NiIrBe3 (I4mm) | r2SCAN | ρph(300 K) along the best-conducting direction (r2SCAN): 10.21 μΩ·cm | resistivity ratio of the least conductive to the most conductive direction at the r2SCAN level: 1.89 | resistivity due to phonon scattering at 77 K, calculated with Ziman's formula: 1.55 μΩ·cm | r2SCAN relative temperature coefficient of the electron-phonon resistivity, d(ln ρ)/dT, at room temperature: 0.413 % per K | Drude mean free time of electrons at room temperature from the r2SCAN functional: 13.8 fs | r2SCAN plasma frequency: 5.41 eV
Sc4Mo5C9 (P-6m2) | r2SCAN | ρph(300 K) along the best-conducting direction (r2SCAN): 73.30 μΩ·cm | resistivity ratio of the least conductive to the most conductive direction at the r2SCAN level: 4.10 | Ziman resistivity ρe-ph at T = 77 K (r²SCAN): 11.13 μΩ·cm | r2SCAN relative temperature coefficient of the electron-phonon resistivity, d(ln ρ)/dT, at room temperature: 0.426 % per K | Drude mean free time of electrons at room temperature from the r2SCAN functional: 3.3 fs | r2SCAN plasma frequency: 3.87 eV
Tm2Re3Os (P6_3/mmc) | r2SCAN | ρph(300 K) along the best-conducting direction (r2SCAN): 51.87 μΩ·cm
Lu2SnN (P6_3/mmc) | r2SCAN | ρph(300 K) along the best-conducting direction (r2SCAN): 15.59 μΩ·cm | resistivity ratio of the least conductive to the most conductive direction at the r2SCAN level: 5.38 | Ziman resistivity ρe-ph at T = 77 K (r²SCAN): 3.70 μΩ·cm | r2SCAN relative temperature coefficient of the electron-phonon resistivity, d(ln ρ)/dT, at room temperature: 0.369 % per K | Drude mean free time of electrons at room temperature from the r2SCAN functional: 13.0 fs | r2SCAN plasma frequency: 4.19 eV
HfTa9Nb2C6 (P31m) | r2SCAN | ρph(300 K) along the best-conducting direction (r2SCAN): 24.46 μΩ·cm | resistivity ratio of the least conductive to the most conductive direction at the r2SCAN level: 1.42 | Ziman resistivity ρe-ph at T = 77 K (r²SCAN): 3.58 μΩ·cm | r2SCAN relative temperature coefficient of the electron-phonon resistivity, d(ln ρ)/dT, at room temperature: 0.405 % per K | Drude mean free time of electrons at room temperature from the r2SCAN functional: 30.5 fs | r2SCAN plasma frequency: 2.43 eV
Ti4ReOs3 (Im-3m) | r2SCAN | ρph(300 K) along the best-conducting direction (r2SCAN): 6.67 μΩ·cm | resistivity ratio of the least conductive to the most conductive direction at the r2SCAN level: 1.00 | resistivity due to phonon scattering at 77 K, calculated with Ziman's formula: 0.81 μΩ·cm | r2SCAN relative temperature coefficient of the electron-phonon resistivity, d(ln ρ)/dT, at room temperature: 0.382 % per K | Drude mean free time of electrons at room temperature from the r2SCAN functional: 28.0 fs | r2SCAN plasma frequency: 5.12 eV
NbMoSi4 (P4/mmm) | r2SCAN | ρph(300 K) along the best-conducting direction (r2SCAN): 14.07 μΩ·cm | resistivity ratio of the least conductive to the most conductive direction at the r2SCAN level: 3.16 | resistivity due to phonon scattering at 77 K, calculated with Ziman's formula: 1.44 μΩ·cm | r2SCAN relative temperature coefficient of the electron-phonon resistivity, d(ln ρ)/dT, at room temperature: 0.414 % per K | Drude mean free time of electrons at room temperature from the r2SCAN functional: 19.6 fs | r2SCAN plasma frequency: 3.70 eV
Sc6RuN4 (I4/mmm) | r2SCAN | ρph(300 K) along the best-conducting direction (r2SCAN): 16.30 μΩ·cm | resistivity ratio of the least conductive to the most conductive direction at the r2SCAN level: 26.97 | Ziman resistivity ρe-ph at T = 77 K (r²SCAN): 1.78 μΩ·cm | r2SCAN relative temperature coefficient of the electron-phonon resistivity, d(ln ρ)/dT, at room temperature: 0.453 % per K | Drude relaxation time at room temperature: 23.3 fs | r2SCAN plasma frequency: 2.96 eV
ZrBeSi (P6_3/mmc) | r2SCAN | ρph(300 K) along the best-conducting direction (r2SCAN): 14.10 μΩ·cm | resistivity ratio of the least conductive to the most conductive direction at the r2SCAN level: 1.06 | Ziman resistivity ρe-ph at T = 77 K (r²SCAN): 1.23 μΩ·cm | r2SCAN relative temperature coefficient of the electron-phonon resistivity, d(ln ρ)/dT, at room temperature: 0.437 % per K | Drude mean free time of electrons at room temperature from the r2SCAN functional: 48.9 fs | r2SCAN plasma frequency: 2.61 eV
Ta4CoSi (Cmmm) | r2SCAN | ρph(300 K) along the best-conducting direction (r2SCAN): 115.79 μΩ·cm | resistivity ratio of the least conductive to the most conductive direction at the r2SCAN level: 1.96 | Ziman resistivity ρe-ph at T = 77 K (r²SCAN): 23.87 μΩ·cm | r2SCAN relative temperature coefficient of the electron-phonon resistivity, d(ln ρ)/dT, at room temperature: 0.359 % per K | Drude mean free time of electrons at room temperature from the r2SCAN functional: 7.9 fs | r2SCAN plasma frequency: 2.11 eV
Hf3Ti2SnB8 (P3m1) | r2SCAN | ρph(300 K) along the best-conducting direction (r2SCAN): 8.65 μΩ·cm | resistivity ratio of the least conductive to the most conductive direction at the r2SCAN level: 2.19 | Ziman resistivity ρe-ph at T = 77 K (r²SCAN): 1.11 μΩ·cm | r2SCAN relative temperature coefficient of the electron-phonon resistivity, d(ln ρ)/dT, at room temperature: 0.445 % per K | Drude mean free time of electrons at room temperature from the r2SCAN functional: 33.7 fs | r2SCAN plasma frequency: 3.71 eV
RuRh3Be16Al4 (P-43m) | r2SCAN | ρph(300 K) along the best-conducting direction (r2SCAN): 15.88 μΩ·cm | resistivity ratio of the least conductive to the most conductive direction at the r2SCAN level: 1.00 | Ziman resistivity ρe-ph at T = 77 K (r²SCAN): 0.71 μΩ·cm | phonon-limited TCR at room temperature: 0.535 % per K | Drude mean free time of electrons at room temperature from the r2SCAN functional: 32.6 fs | r2SCAN plasma frequency: 3.07 eV
MgNiGe (P4/nmm) | r2SCAN | ρph(300 K) along the best-conducting direction (r2SCAN): 15.93 μΩ·cm | resistivity ratio of the least conductive to the most conductive direction at the r2SCAN level: 1.19 | Ziman resistivity ρe-ph at T = 77 K (r²SCAN): 2.92 μΩ·cm | r2SCAN relative temperature coefficient of the electron-phonon resistivity, d(ln ρ)/dT, at room temperature: 0.357 % per K | Drude mean free time of electrons at room temperature from the r2SCAN functional: 8.6 fs | r2SCAN plasma frequency: 5.81 eV
Zr5ReOs4 (P4/m) | r2SCAN | ρph(300 K) along the best-conducting direction (r2SCAN): 3.45 μΩ·cm
Nb3Mo2Tc3 (Pmmm) | r2SCAN | ρph(300 K) along the best-conducting direction (r2SCAN): 5.73 μΩ·cm | resistivity ratio of the least conductive to the most conductive direction at the r2SCAN level: 1.19 | resistivity due to phonon scattering at 77 K, calculated with Ziman's formula: 0.67 μΩ·cm | r2SCAN relative temperature coefficient of the electron-phonon resistivity, d(ln ρ)/dT, at room temperature: 0.380 % per K | Drude mean free time of electrons at room temperature from the r2SCAN functional: 24.2 fs | r2SCAN plasma frequency: 5.78 eV
NiAg5Al2 (P4/mmm) | r2SCAN | ρph(300 K) along the best-conducting direction (r2SCAN): 5.94 μΩ·cm | resistivity ratio of the least conductive to the most conductive direction at the r2SCAN level: 1.14 | Ziman resistivity ρe-ph at T = 77 K (r²SCAN): 1.11 μΩ·cm | r2SCAN relative temperature coefficient of the electron-phonon resistivity, d(ln ρ)/dT, at room temperature: 0.357 % per K | Drude mean free time of electrons at room temperature from the r2SCAN functional: 16.3 fs | r2SCAN plasma frequency: 6.96 eV